Computed values

free-standing (011) slab of polar orthorhombic (Pca21) HfO₂ with 7 cation layers, polar axis c, bare / LDA on r2SCAN+rVV10 geometries (remark: not checked against measurements) / parent-crystal ΔE vs. bulk monoclinic (P21/c): 48.6 meV per cation
substrate-free ZrO₂ film 3 cation layers thick, cut parallel to the (110) plane of the non-polar Pbcn crystal, indexed on a 5.0 × 5.6 × 5.2 Å cell, bare / r2SCAN on r2SCAN+rVV10 geometries (remark: not checked against measurements) / parent-crystal ΔE vs. bulk monoclinic (P21/c): 125.9 meV per cation
a free-standing (001) film of 6 cation layers cut from tetragonal (P42/nmc) Hf0.5Zr0.5O2, indexed on a 3.6 × 3.6 × 5.2 Å cell, Hf and Zr in alternate planes, with 2 HF taken up on each face per 26 Å² cell / PBEsol on r2SCAN+rVV10 geometries (remark: not checked against measurements) / parent-crystal ΔE vs. bulk monoclinic (P21/c): 106.7 meV per cation